Simulation summary

elpasolite Cs2NaYBr6 was studied in r2SCAN meta-GGA, where its formation energy per atom equals -2.11 eV/atom.
Within DFT (PBE), Pt3 Sc1 (space group P63/mmc) is found to have a net magnetic moment μ of 0.00 μB per atom.
Bi1 Sc3 (space group Pm-3m) was studied in r2SCAN meta-GGA, where its formation energy per atom equals -0.41 eV/atom.
Ag1 S2 (space group Pnnm) was studied in DFT (PBE), where its ρ equals 4.61 g/cm^3, its energy relative to competing phases equals 21 meV/atom, its cohesive energy Ec equals 2.89 eV/atom and its density of states at the Fermi level equals 0.44 per eV per atom.